Calculated properties

crystal & symmetry & functional & ΘD (elastic) [K] \\
\hline
Y5P4S & Immm & PBEsol & 442.1 \\